Calculated properties

## porous organosilicate glass (SiCOH) with a CH3:Si ratio of 2:3 (Si$_{27}$C$_{18}$O$_{45}$H$_{54}$ model), reaction Si-CH3 + HCl → Si-Cl + CH4 of one molecule with one Si-CH3 bond, average of 3 typical bonds
r²SCAN+rVV10 results
remark: this method missed its lab check on reaction energies; the glass is a bond-switching model
energy of reaction (referenced to the free gas and pristine glass, with the byproduct desorbed to the gas phase, negative when favorable): -1.02 eV

## amorphous In-Ga oxide (In:Ga = 1:1), O atom (bonded to 3 In and 1 Ga; 2.92 Å from the defect) at an O vacancy holding two H (charge 0; as two H on metals; the missing O was bonded to 1 In and 2 Ga; nearest metals Ga at 1.9 Å, Ga at 2.0 Å, In at 2.2 Å, In at 3.2 Å and Ga at 3.2 Å)
HSE06 on r²SCAN geometries results
remark: such values missed their lab check; a learned potential made the glass
C_Q(¹⁷O): 2.96 MHz

## Ir (iridium) in Fm$\bar{3}$m, vacancy-mediated molybdenum diffusion, occupying the Ir lattice site, associated with a missing Ir atom
optB86b-vdW on r²SCAN geometries results
remark: not checked against measurements; a lower, disordered structure isn't counted
activation energy for migration in three dimensions: 2.81 eV
energy of the highest solute–vacancy exchange transition state above the lowest-energy solute–vacancy pair: 2.81 eV
binding energy of the solute–vacancy pair (positive values mean binding): -0.09 eV

## bilayer MoSSe with the Se–Se interface (S–Mo–Se/Se–Mo–S) and AbA BcB stacking, notation starts at the bottom, capitals mark anions, charge added by symmetric dual gating, carriers thermalized at 300 K, structure kept fixed
DFT-LDA results
remark: not checked against measurements
layer-resolved carrier fraction (layer 1 from the bottom, n$_e$ = 0.3×10¹³ cm⁻²): 0.57
layer-resolved carrier fraction (layer 2 from the bottom, n$_e$ = 0.3×10¹³ cm⁻²): 0.43
layer-resolved carrier fraction (layer 1 from the bottom, n$_e$ = 1×10¹³ cm⁻²): 0.57
layer-resolved carrier fraction (layer 2 from the bottom, n$_e$ = 1×10¹³ cm⁻²): 0.43
layer-resolved carrier fraction (layer 1 from the bottom, n$_e$ = 3×10¹³ cm⁻²): 0.56
layer-resolved carrier fraction (layer 2 from the bottom, n$_e$ = 3×10¹³ cm⁻²): 0.44

## Ti(CH3)Cl2 adsorbed on Al-terminated γ-TiAl(110)
rev-vdW-DF2 results
length of the longest Ti-Cl bond within the adsorbed species: 2.46 angstrom

## CHC(CF)O adsorbed on the Cu (111) facet
rev-vdW-DF2 results
net charge of the adsorbed species by Bader analysis: -0.91 e
ΔΦ$_{ads}$ at an area of 0.9 nm² per adsorbate: 0.97 eV
largest harmonic frequency of the adsorbed species: 2888 cm⁻¹

## strained Si(001)-2x1:Cl (+1.5% in-plane, negative for compression), reaction GeH4(g) + Cl* → H* + GeH3Cl(g) (exchange with a surface group; the two bonds swap partners) at a surface Si atom, slab model with a 2.44 nm² lateral cell
transition-state theory on ωB97M-V//r²SCAN+rVV10 with a CCSD(T) cluster correction results
remark: not checked against measurements
log₁₀ of the rate of crossing the barrier from the gas, per free site, in s⁻¹, at p = 1 Torr and T = 400 °C: -9.2
log₁₀ of the rate of crossing the barrier from the gas, per free site, in s⁻¹, at p = 1 Torr and T = 600 °C: -6.3
log₁₀ of the rate of crossing the barrier from the gas, per free site, in s⁻¹, at p = 1 Torr and T = 800 °C: -4.5
log₁₀ of the rate of crossing the barrier from the gas, per free site, in s⁻¹, at p = 1 Torr and T = 1000 °C: -3.2

## amorphous In-Ga-Zn-O (In:Ga:Zn = 1:1:4), In atom (bonded to 6 O at 2.13 to 2.36 Å), pristine, quenched model 4
r²SCAN results
remark: such values missed their lab check, which had only other elements; a learned potential made the glass
quadrupole coupling constant C_Q of ¹¹⁵In: -194 MHz
quadrupolar asymmetry parameter η$_Q$: 0.35

## gas-phase ion-pair formation e⁻ + BMe(NH2) → B(NH2)⁺ + CH3⁻ + e⁻
CCSD(T)//ωB97X-D3(BJ) results
remark: not checked against measurements
thermochemical threshold at 0 K: 11.84 eV

## nitrogen incorporated in place of oxygen in the amorphous InGaZnO$_4$ network, O site with Ga–O = 1.89 Å, Zn–O = 2.07, 2.15 Å and In–O = 2.13 Å before defect formation
HISS results
remark: a learned potential made the glass; not checked against measurements, and a related check on crystals missed; one site in one model
ΔE for filling V_O with ½N$_2$ (q = 0 → -1, E$_F$ = E$_{CBM}$, negative if favorable): 0.32 eV
ΔE for filling V_O with ½N$_2$ (q = +2 → -1, E$_F$ = E$_{CBM}$, negative if favorable): -0.08 eV

## amorphous In-Ga-Zn oxide (In:Ga:Zn = 2:1:1), Ga atom (bonded to 4 O; to 5 O without the defect; 2.50 Å from the defect) at an O vacancy (charge +2; the missing O was bonded to 2 In and 2 Ga; nearest metals In at 2.2 Å, In at 2.5 Å, Ga at 2.5 Å, Ga at 2.6 Å and In at 3.0 Å)
HSE06 on r²SCAN geometries results
remark: such values missed their lab check; a learned potential made the glass; includes a lasting rearrangement of the glass; the sign means little, as η is near 1
quadrupole interaction constant C_Q of the ⁷¹Ga nucleus: -18.5 MHz

## free-standing (111) slab of monoclinic (P21/c) ZrO$_2$ with 5 cation layers, -3% in-plane biaxial strain, unpassivated
r²SCAN+rVV10 results
remark: the same calculation in HSE06 missed its lab check; the k-mesh can miss a band edge
mean bulk-based ionization potential (IP) of the top and bottom surfaces: 7.55 eV

## pristine α-Al$_2$O$_3$(0001), ordered monolayer of the sulfonic acid C10H5F17O3S (R-SO3H → RSO3* + H*, R = 1H,1H,2H,2H-perfluorodecyl, H* on a surface anion)
optB88-vdW on rev-vdW-DF2 geometries results
remark: not checked against measurements; a small difference, which magnifies errors; at one density or more, a surface atom has sunk, which raises the work function, and another form may be as low
reaction energy ΔE$_r$ per molecule inserted into the monolayer (from 2.04 to 2.56 molecules/nm², negative if downhill): -3.7 eV

## 1T-hafnium disulfide, phosphorus interstitial (P$_{i}$)
r²SCAN+rVV10 results
remark: the guest may have taken a host atom's site
Q$_{Bader}$(P), q = +3: 0.83 e

## In-Ga-O in the amorphous phase (In:Ga at. ratio 1:5), O atom (bonded to 1 In and 3 Ga; to 1 In and 2 Ga without the defect; 3.02 Å from the defect) at an O vacancy (charge 0; the missing O was bonded to 3 Ga; nearest metals Ga at 1.5 Å, Ga at 1.8 Å, Ga at 2.1 Å, Ga at 3.2 Å and Ga at 3.5 Å)
HSE06 on r²SCAN geometries results
remark: such values missed their lab check; a learned potential made the glass
C_Q(¹⁷O): -4.11 MHz

## AbbA BccB stacking configuration of a parallel InSe bilayer, biaxial strain of +4%, stacking sequence read from the bottom up, capital letters denote anions
r²SCAN+rVV10 results
remark: not checked against measurements
E$_{VBM}$ − E$_{vac}$ (top-side vacuum, k at 0.15 of Γ→K): -5.744 eV
VBM weight on layer 1 from the bottom: 53 %
VBM weight on layer 2 from the bottom: 47 %
E$_C$(Γ) − E$_{vac}$,top: -4.909 eV
layer 1 contribution to the CBM (layers counted from the bottom): 46 %
layer 2 contribution to the CBM (layers counted from the bottom): 54 %